Task: estimate the r²SCAN result for an O atom (bonded to 3 In; 3.05 Å from the defect) at an O vacancy holding one H (charge +1; as H on metal; the missing O was bonded to 3 In; nearest metals In at 2.0 Å, In at 2.2 Å, In at 2.3 Å, Ga at 3.2 Å and Zn at 3.6 Å) in amorphous InGaZnO4 of low density (4.75 g/cm³) (remark: such values missed their lab check; a learned potential made the glass).
Answer: nuclear quadrupole coupling constant C_Q of ¹⁷O 5.80 MHz and electric field gradient asymmetry parameter 0.08

Q: What does r²SCAN give for an O atom (bonded to 3 Ga; 3.99 Å from the defect) at interstitial H (charge +1; as a hydroxyl; nearest metals Ga at 2.2 Å, Ga at 2.3 Å, Ga at 2.6 Å, Ga at 2.9 Å and Ga at 2.9 Å) in amorphous Ga2O3 (remark: such values missed their lab check; a learned potential made the glass; includes a lasting rearrangement of the glass)?
A: The nuclear quadrupole coupling constant C_Q of ¹⁷O is 5.57 MHz and the electric field gradient asymmetry parameter is 0.45.